First-principles data

| Formula | System | Theory | Remark | A_iso(⁶⁹Ga) [MHz] | Axial hyperfine coupling constant b of ⁶⁹Ga (with A∥ = a + 2b) [MHz] |
|---|---|---|---|---|---|
| gallium nitride GaN | Zn_Ga–Fe_Ga, charge -1, spin 5/2, about Cs symmetry, nucleus: Ga with 4 N at 1.94 to 1.95 Å, 3.19 Å from the atom with the most spin, mean of 2 alike, the higher in isotropic coupling's size of 2 such | DD-PBE0 on HSE06 geometries | the isotropic part lacks core polarization | 7.18 | 0.94 |
| β-Ga2O3 | Nb_Ga, charge +1, spin 1/2, on the Ga site with 6 O at a mean 2.00 Å, about Cs symmetry, nucleus: Ga with 4 O at 1.82 to 1.85 Å, 3.35 Å from the atom with the most spin, mean of 2 alike | HSE06 | the isotropic part lacks core polarization | 66.0 | 2.38 |